formula; case; theory; remark; result
slab model of the orthorhombic Pca21 ZrO2 (111) surface (free-standing, 5 cation layers); polar axis ∥ c, double-sided H2O adsorption at 2 per 46 Å² per face; r2SCAN+rVV10; "not checked against measurements; it may have no barrier to the lower form; only metastable"; "d_1,2 (cation layers numbered from the P+ surface) 3.026 angstrom; d_2,3 (cation layers numbered from the P+ surface) 2.994 angstrom; d_3,4 (cation layers numbered from the P+ surface) 2.991 angstrom; d_4,5 (cation layers numbered from the P+ surface) 2.990 angstrom"
unsupported 5-cation-layer HfO2 (-111) slab cleaved from the monoclinic P21/c phase; per face and per 44 Å² cell: 1 O exchanged, each for 2 F; r2SCAN+rVV10; not checked against measurements; "cation sublattice layer spacing L1–L2 (L1 at the surface, both faces averaged) 3.119 angstrom; cation sublattice layer spacing L2–L3 (L1 at the surface, both faces averaged) 3.136 angstrom"
a free-standing (100) film of 6 cation layers cut from non-polar orthorhombic (Pbcn) Hf0.5Zr0.5O2; indexed on a 4.9 × 5.7 × 5.2 Å cell, Hf and Zr in alternate planes, at -3% biaxial strain, bare; r2SCAN+rVV10; "not checked against measurements; the film left that phase as it relaxed, and what it became depends on the search"; "cation sublattice layer spacing L1–L2 (L1 at the surface, both faces averaged) 2.225 angstrom; cation sublattice layer spacing L2–L3 (L1 at the surface, both faces averaged) 2.782 angstrom; cation sublattice layer spacing L3–L4 (L1 at the surface, both faces averaged) 2.268 angstrom"
freestanding anatase (I41/amd) TiO2 (100) slab with 8 cation layers; 2×1 cell, with 2 × (O replaced by 2 F) on each face per 72 Å² cell; r2SCAN+rVV10; not checked against measurements; "cation sublattice layer spacing L1–L2 (L1 at the surface, both faces averaged) 1.844 angstrom; cation sublattice layer spacing L2–L3 (L1 at the surface, both faces averaged) 1.949 angstrom; cation sublattice layer spacing L3–L4 (L1 at the surface, both faces averaged) 1.857 angstrom; cation sublattice layer spacing L4–L5 (L1 at the surface, both faces averaged) 1.923 angstrom"